Computed values

Task: estimate the r²SCAN result for Cd₅Mg₂STe₆ (R3m, no. 160).
Answer: direction-averaged hole mass m_h (harmonic mean) 0.336 mₑ

Task: estimate the DD-r2SCANH result for Cs₃Bi₂Br₉ (cesium bismuth bromide) (P3̄m1, no. 164) ((0001) biaxial strain, ε = -1.5%).
Answer: calculated E_gap 4.4 eV
In the lab, Cs3Bi2Br9 (P-3m1) shows a band gap of 2.54 eV (undoped).

Q: What does r²SCAN give for InCuSn₂ (P4/mmm, no. 123) (in the Ag₂CuIn lattice)?
A: The D(E) averaged from about 0.2 eV below to about 0.2 eV above E_F is 0.351 states/eV per atom, the intraband plasma frequency ω_p (isotropic average) is 11.14 eV, the in-plane Drude plasma frequency is 11.32 eV, the intraband plasma energy for polarisation parallel to the c axis is 10.77 eV, the direction-averaged ρλ is 6.196 10⁻¹⁶ Ω m² and the basal-plane ρλ is 6.008 10⁻¹⁶ Ω m².

Task: estimate the GGA-PBEsol result for Ba₂CN₂I₂ (C2/m, no. 12).
Answer: direction-averaged hole mass m_h (harmonic mean) 1.140 mₑ, G_VRH 9.15 GPa, E_VRH 24.98 GPa, polycrystalline Poisson's ratio ν (Hill average) 0.364 and aggregate compressional wave velocity V_P 3.019 km s⁻¹

Task: estimate the MACE-MPA-0 (machine-learned potential) result for RuMn₄Ta (F4̄3m, no. 216) ((111) biaxial strain, ε = +1%) (remark: without LO-TO splitting).
Answer: highest phonon wavenumber at q = 0 (without LO–TO splitting) 159 cm⁻¹

Q: What does HSE06+D3(BJ) give for Sc3AsS2Se4 (Cm)?
A: The atomic volume is 21 Å³/atom.

Q: What does GGA-PBEsol give for ordered LiTa₀.₅Nb₀.₅O₂ (P3̄m1, no. 164) (2/2 superlattice)?
A: The bulk elastic modulus is 169 GPa.

Q: What does GGA-PBEsol give for AlAgScLi (F4̄3m, no. 216) (remark: without LO-TO splitting)?
A: The highest phonon wavenumber at q = 0 (without LO–TO splitting) is 380 cm⁻¹.

Task: estimate the LDA result for GeNb₃C₃Sn (Pmm2, no. 25) ((001) biaxial strain, ε = +0.5%).
Answer: calculated E_gap 0.0 eV

Q: What does rVV10 give for ZrTe2 (R-3m) (at 3 GPa) (remark: without LO-TO splitting)?
A: The highest phonon wavenumber at q = 0 (without LO–TO splitting) is 216 cm⁻¹.

Task: estimate the LDA result for InPd (Pm3̄m, no. 221) (uniaxially strained by -0.8% along [110]) (remark: without LO-TO splitting).
Answer: highest phonon wavenumber at q = 0 (without LO–TO splitting) 152 cm⁻¹

Task: estimate the HSE result for Pt₂Ta (Immm, no. 71) (at a pressure of 3 GPa).
Answer: calculated E_gap 0.0 eV